{"formula": "CaMgO2", "sg": "Pmmn", "xc": "r2SCAN", "direction-averaged optical dielectric constant": 3.371, "long-wavelength refractive index n_∞ averaged over polarisation directions": 1.836}
{"formula": "Sc2TiSnO7", "sg": "Cm", "xc": "LDA", "direction-averaged optical dielectric constant": 4.186, "long-wavelength refractive index n_∞ averaged over polarisation directions": 2.046}
{"formula": "Y2VAsO8", "sg": "I-4m2", "xc": "PBEsol", "direction-averaged optical dielectric constant": 3.970, "long-wavelength refractive index n_∞ averaged over polarisation directions": 1.993, "birefringence Δn (n_e − n_o)": 0.182}
{"formula": "RbCuTe", "sg": "P63/mmc", "xc": "PBEsol", "remark": "doubtful", "direction-averaged optical dielectric constant": 8.975, "Tr(κ_L)/3 at 300 K [W/(m·K)]": 2.558, "basal-plane (⊥ c) lattice thermal conductivity at T = 300 K [W/(m·K)]": 3.204, "c-axis component of the lattice thermal conductivity tensor at 300 K [W/(m·K)]": 1.267, "κ_l,avg (300 K, no isotope scattering) [W/(m·K)]": 2.590, "long-wavelength refractive index n_∞ averaged over polarisation directions": 2.996}
{"formula": "RbK4AgO2Te", "sg": "P4/mmm", "xc": "AK13", "direction-averaged optical dielectric constant": 2.788, "long-wavelength refractive index n_∞ averaged over polarisation directions": 1.670}
{"formula": "K2Ca2BiAs", "sg": "P4mm", "case": "+1.5% (001) biaxial strain, out-of-plane dimension fixed", "xc": "PBEsol", "remark": "doubtful", "direction-averaged optical dielectric constant": 6.689, "long-wavelength refractive index n_∞ averaged over polarisation directions": 2.586}
{"formula": "CaHAs", "sg": "Pnma", "xc": "r2SCAN", "remark": "doubtful", "direction-averaged optical dielectric constant": 7.180, "long-wavelength refractive index n_∞ averaged over polarisation directions": 2.680}
{"formula": "Ti4Pt4SnSi3", "sg": "P-43m", "xc": "PBEsol", "remark": "doubtful", "direction-averaged optical dielectric constant": 18.66, "long-wavelength refractive index n_∞ averaged over polarisation directions": 4.320}
{"formula": "CsTlCu2Br3Cl", "sg": "P1", "xc": "r²SCAN+D4", "direction-averaged optical dielectric constant": 3.420, "long-wavelength refractive index n_∞ averaged over polarisation directions": 1.849}
{"formula": "Rb5NaS2Te", "sg": "P4/mmm", "xc": "PBEsol", "direction-averaged optical dielectric constant": 3.052, "long-wavelength refractive index n_∞ averaged over polarisation directions": 1.747}
{"formula": "TlZnRhI6", "sg": "P312", "xc": "PBEsol", "remark": "doubtful", "direction-averaged optical dielectric constant": 7.731, "long-wavelength refractive index n_∞ averaged over polarisation directions": 2.780}
{"formula": "Sr2Au2SSeF2", "sg": "P4mm", "xc": "r2SCAN", "remark": "doubtful", "direction-averaged optical dielectric constant": 6.236, "long-wavelength refractive index n_∞ averaged over polarisation directions": 2.497}